DFT-r2SCAN predicts that Ca3ZnO [Pm-3m] (+2% biaxial strain in the (110) plane, other dimensions held) has a DOS near E_F (about ±0.2 eV) of 0.546 states/eV per atom, a strain energy of 6.643 meV per atom and an average in-plane normal stress (+ tensile, − compressive) of 2.313 GPa. DFT-PBEsol gives Al4Ru5Ti [P4/mmm] a DOS near E_F (about ±0.2 eV) of 0.758 states/eV per atom.